First-principles data

r²SCAN+D3(BJ) predicts that the (010) CdBiS₂Cl surface [C2/m, #12] (d_slab = 7.9 Å) has an electron affinity of 4.01 eV.
DFT-r2SCAN gives the (100) Sr₂ScO₃F surface [P4/nmm, #129] (d_slab = 10.1 Å) an electron affinity of 0.96 eV.
vdW-DF-cx predicts that a sheet of HfSeTe [Cm, #8] (1L) has an electron affinity of 4.88 eV.
DFT-PBEsol gives the (11-20) surface of CdZn3Se2Te2 [P3m1] (10.5 Å film) an electron affinity of 3.89 eV.